{"formula": "adsorbed O3 on Ni(111)", "xc": "detailed balance with unit sticking on RPBE//rev-vdW-DF2", "remark": "the same calculation in rev-vdW-DF2 missed its lab check on binding energies; a stray imaginary mode, so a lower structure may lie near; some starts fell apart, so it may be short-lived", "log10 k_des (s⁻¹) at 200 °C": -4.5, "log10 k_des (s⁻¹) at 300 °C": -0.9, "log10 k_des (s⁻¹) at 400 °C": 1.6}
{"formula": "triclinic Hf1 O4 Zr1", "sg": "P-1", "case": "interstitial W, atomically ordered alloy", "xc": "HSE06", "remark": "a lower state may be missing; spin-orbit coupling matters here, and is left out; less sure for a partly filled d or f shell; an unsure finite-size correction; the host's gap may be too narrow; this method missed its lab check", "transition level (+6/+5) above Ev [eV]": 1.05, "transition level (+6/+5) below Ec [eV]": 4.39}
{"formula": "hexagonal Ru", "sg": "P63/mmc", "case": "V_Ru at the maximum of the generalized stacking fault energy curve for 1/3[1-100] slip on (0001)", "xc": "RPBE on r2SCAN geometries", "remark": "not checked against measurements; the reference site may not be converged", "E_seg at the site nearest the fault plane, negative for binding [eV]": -0.560}
{"formula": "tetragonal Al3 Hf1", "sg": "I4/mmm", "case": "Hf-on-Al antisite, D0_22 structure, Wyckoff multiplicity 4, site symmetry -4m2", "xc": "r2SCAN + dilute-defect thermodynamics with r2SCAN vibrations", "remark": "not checked against measurements", "lg cd at thermal equilibrium, 400 °C, stoichiometric material, cd per lattice site": -11.1, "log10 of the equilibrium defect concentration per lattice site at 400 °C with 0.2 at.% excess Al": -24.2, "log10 of the equilibrium defect concentration per lattice site at 400 °C with 0.2 at.% excess Hf": -5.7}
{"formula": "orthorhombic Ir1 Si1", "sg": "Pnma", "case": "freestanding [010]-oriented nanowire, 0.47 nm in diameter,, 4 atoms/cell, cell formula Ir2Si2, 300 K, I ∥ wire axis", "xc": "PBEsol on rescaled r2SCAN geometries", "remark": "not checked against measurements", "ballistic conductance Gb with EF shifted by -0.2 eV [G₀]": 1.23, "ballistic conductance Gb with EF shifted by -0.1 eV [G₀]": 1.03, "ballistic conductance Gb with EF shifted by +0.1 eV [G₀]": 1.98, "ballistic conductance Gb with EF shifted by +0.2 eV [G₀]": 2.01}
{"formula": "reaction TaNI* + H* → TaN* + HI* on N-terminated ε-TaN(10-11)", "xc": "RPBE//rev-vdW-DF2", "remark": "this method puts whole depositions too far uphill", "reaction energy relative to isolated adsorbed species, without coadsorbate interactions [eV]": 2.57}
{"formula": "α-cristobalite SiO2(101) surface with 4.9 single silanol groups per nm²", "case": "C atom (in C12H29HfO4; bonded to 3 H and C; one of 8 alike) of reacted Hf(OiPr)4 (turned into C12H29HfO4 (with H from the slab, on O)), coverage 0.61 × 10¹⁴ cm⁻²", "xc": "HSE06 ΔSCF on r2SCAN+rVV10 geometries", "remark": "not checked against measurements; other products may be lower", "core-level C 1s binding-energy shift (relative to C bonded to 3 H and C in gaseous Hf(OiPr)4) [eV]": -0.31}
{"formula": "hexagonal Nb3 S6 Sn1", "sg": "P6322", "case": "geometry optimized at the r²SCAN level", "xc": "r²SCAN", "average carrier speed at the Fermi level [×10⁵ m/s]": 3.84}
{"formula": "Si(100) 2×1 with both atoms of every dimer bearing one H", "case": "etch step (*Si)2(*SiH)Si(OH) + H2O(g) + H2O(g) → (*Si)2Si(OH)2 + *SiH2 + H2O(g) (H2O breaking the Si-Si dimer bond, with a second H2O as the proton's relay), 1.18 nm² surface cell", "xc": "r2SCAN+rVV10", "remark": "not checked against measurements", "total co-adsorption energy of the two molecules in the initial state, negative for binding [eV]": -0.91, "ΔE_rxn (separated reactants → separated products) [eV]": -1.10, "ΔE from separated reactants to adsorbed products, prior to desorption [eV]": -1.37, "energy of the desorbed gaseous product relative to its adsorbed state [eV]": 0.27}
{"formula": "the gas-phase dissociative ionization e⁻ + ReO2F2 → ReOF2⁺ + O + 2 e⁻", "xc": "CCSD(T)//ωB97X-D3(BJ)", "remark": "not checked against measurements; some of this molecule's thresholds have a large triples correction; a ground state's spin is unsure", "thermodynamic threshold (T = 0 K) [eV]": 15.28}
{"formula": "Ti adatom overlayer on N/Ti-terminated TiN(100)", "case": "surface cell area 1.07 nm²", "xc": "RPBE//rev-vdW-DF2", "remark": "not checked against measurements; the program warned about an electronic state", "E_f per adsorbate at 14.9 nm⁻² (average, referenced to bulk Ti) [eV]": 0.31}
{"formula": "asymmetric 44.4° grain boundary (1 -11 5)/(-1 -1 1) (Σ21) in fcc Al", "xc": "LAK + Landauer transport", "remark": "the same calculation in r2SCAN missed its lab check", "specific resistance [fΩ m²]": 0.353, "mean electron reflectivity seen from the (1 -11 5) grain [%]": 33.1, "mean electron reflectivity seen from the (-1 -1 1) grain [%]": 32.3, "Landauer conductance per unit cross-sectional area [×10¹⁵ S/m²]": 0.9266}
{"formula": "clean Mo(110)", "case": "reaction Ru(PhEt)(Et-chd) → C16H21Ru* + H* (by C-H scission; Ru(PhEt)(Et-chd) = (1-ethyl-1,4-cyclohexadiene)(ethylbenzene)ruthenium), 1.12 nm² supercell", "xc": "rev-vdW-DF2//r2SCAN+rVV10", "remark": "r2SCAN+rVV10 missed its lab check on barriers; crowded by its periodic images", "apparent activation energy relative to the separated reactants [eV]": -3.70}
{"formula": "amorphous HfO2 surface with an OH density of 6.7 nm⁻²", "case": "reaction Hf(NEtMe)4 → HfC12H32N4(H)* (in which the surface's O-H bond parts, with what it took from the surface in brackets; Hf(NEtMe)4 = tetrakis(ethylmethylamido)hafnium) at a full inhibitor layer of trimethoxy(propyl)silane (bound by Si(nPr)(OMe)3 + H* → SiC5H13O2* + CH4O; 2.5 per nm²), 1.19 nm² supercell", "xc": "rev-vdW-DF2//r2SCAN+rVV10", "remark": "not checked against measurements; one patch of a glass that a learned potential made; other bonds change too", "ΔE_rxn (separated reactants → adsorbed products) [eV]": 0.42}
{"formula": "monoclinic (P21/c) Hf0.5Zr0.5O2 with Gd on 6.25% and Ce on 3.12% of cation sites and compensating vacancies on 1.56% of O sites", "case": "stress-free, Zr15Hf14Gd2CeO63 SQS supercell, one configuration", "xc": "LDA", "remark": "not checked against measurements; 4f levels left out", "computed band gap (counting any defect levels) [eV]": 2.0}
{"formula": "reactant adduct of the vapor-phase abstraction step TiCl4 + CH3 → TiCl3 + CH3Cl", "case": "2S+1 = 2", "xc": "PW6B95-D3(BJ)//ωB97X-D3(BJ)", "remark": "not checked against measurements", "H(298 K) − ΣH(free reactants, 298 K) [kJ mol⁻¹]": -7.6}
{"formula": "formation of one Zn adatom and one surface-bound acac ligand from Zn(acac) adsorbed on Ir(111)", "case": "acac: acetylacetonate", "xc": "RPBE//rev-vdW-DF2", "remark": "this method puts whole depositions too far uphill", "reaction energy relative to isolated adsorbed species, without coadsorbate interactions [eV]": 0.24}
{"formula": "gaseous CrO2Cl2⁺", "case": "doublet, rearranged, cation of: dichlorodioxochromium", "xc": "ωB97X-D3(BJ)", "Hirshfeld charge q(Cr) [e]": 0.83, "lowest Hirshfeld (stockholder) charge at any one oxygen centre [e]": -0.14, "maximum Hirshfeld partial charge among the O atoms [e]": -0.11, "lowest Hirshfeld (stockholder) charge at any one chlorine centre [e]": 0.05, "maximum Hirshfeld partial charge among the Cl atoms [e]": 0.36, "Hirshfeld spin population ρ_spin(Cr)": 1.18}
{"formula": "fluorinated monoclinic ZrO2(-111), with 18.0 F per nm²", "case": "surface Zr atom (bonded to 5 F and 3 O; 1.8 Å below the surface's top heavy atom; one of 3 alike)", "xc": "HSE06 ΔSCF on r2SCAN+rVV10 geometries", "remark": "its lab check passed, but had no case like this; the surface is metastable, as it has a lower form; its calibration, in a metal, may not carry over; less sure for a transition metal in a compound", "Zr 3d5/2 core ionization energy (vacuum-level reference, calibrated using one measured peak) [eV]": 190.04}
{"formula": "tetragonal (P42/nmc) HfO2 with Al on 6.25% of the cation sites and P on 6.25% of the cation sites", "case": "stress-free, one quasi-random Hf28Al2P2O64 cell", "xc": "r2SCAN+rVV10", "remark": "the tetragonal cell is distorted, and is tetragonal only on average", "effective coordination number (ECN) of Al": 4.9, "mean bond distance of Al to its bonded neighbours [Å]": 1.869, "effective coordination number (ECN) of Hf": 6.5, "mean bond distance of Hf to its bonded neighbours [Å]": 2.122, "effective coordination number (ECN) of P": 4.0, "mean bond distance of P to its bonded neighbours [Å]": 1.560}
{"formula": "reaction Ni(Me-amd)2* → Ni(CH3NC(CH2)NCH3)(Me-amd)* + H* on Si-terminated NiSi2(111)", "case": "Me-amd: N,N'-dimethylacetamidinate", "xc": "rev-vdW-DF2", "remark": "this method missed its lab check", "reaction barrier measured from the adsorbed reactant [eV]": 0.96, "transition-state energy referenced to the vapor-phase reactant [eV]": -3.01}
{"formula": "gaseous Mo(NtBu)H⁻", "case": "triplet, anion of: (tert-butylimido)hydridomolybdenum", "xc": "B2GP-PLYP-D3(BJ)//ωB97X-D3(BJ)", "remark": "a ground state's spin is unsure; spin-contaminated", "electronic energy of the quintet relative to the triplet [eV]": 0.20}
{"formula": "substitutional nitrogen impurity (N_O) in amorphous In-Ga-Zn-O of composition In:Ga:Zn = 3:1:1", "case": "site: O, original bonds: In 2.12/2.24/2.34/2.37 Å, Fermi level: CBM, reference states: ½N2 and ½O2", "xc": "HISS", "remark": "a learned potential made the glass; not checked against measurements, and a related check on crystals missed; one site in one model", "formation energy in charge state -1 [eV]": 3.91}
{"formula": "Sr + Zr system (two neutral atoms in free space)", "case": "state: lowest found, energy reference: free atoms", "xc": "scalar-relativistic CCSD(T)", "remark": "not checked against measurements; less sure, as one determinant describes the pair poorly", "interatomic potential energy U(r) at r = 2.4 Å [eV]": 1.232, "interatomic potential energy U(r) at r = 2.6 Å [eV]": 0.662}